{"formula": "orthorhombic Ir2Rh4Al3Sn3", "sg": "Pmmm", "xc": "PBEsol", "Debye temperature from elastic constants [K]": 240.8}
{"formula": "tetragonal Sc3AuIn2", "sg": "P4/mmm", "xc": "SOGGA", "remark": "without LO-TO splitting", "highest optical phonon frequency at Γ [cm^-1]": 223}
{"formula": "tetragonal Fe2Pt5Zn", "sg": "I4/mmm", "case": "no spin", "xc": "PBEsol", "density of electronic states g(E) within roughly 0.4 eV on either side of the Fermi level [states/eV per atom]": 1.393, "energy relative to the ferromagnetically initialized state [meV per Fe atom]": 565.5}
{"formula": "orthorhombic Ti3NbSi2", "sg": "Fmm2", "xc": "LDA", "density of electronic states g(E) within roughly 0.4 eV on either side of the Fermi level [states/eV per atom]": 0.623}
{"formula": "tetragonal Ag2ZnSnS4", "sg": "P-42c", "xc": "MACE-MPA-0 (machine-learned potential)", "remark": "without LO-TO splitting", "highest optical phonon frequency at Γ [cm^-1]": 330}
{"formula": "V2GaC", "sg": "P63/mmc", "case": "+1% biaxial strain in the (0001) plane", "xc": "r²SCAN+D3(BJ)-ATM+SOC", "density of electronic states g(E) within roughly 0.2 eV on either side of the Fermi level [states/eV per atom]": 0.557, "strain energy per atom [meV/atom]": 2.311, "mean biaxial stress (tension positive) [GPa]": 3.220}
{"formula": "GdY3Lu4O12", "sg": "Pm", "xc": "PBEsol", "directionally averaged hole effective mass (harmonic mean) [m0]": 0.967, "largest single-site spin moment (m_max) [μ_B]": 6.845}
{"formula": "triclinic AgMnO2", "sg": "P-1", "xc": "AM05", "largest single-site spin moment (m_max) [μ_B]": 3.016}